BN, sheet
functional: DFT-LDA
electron affinity: 1.5 eV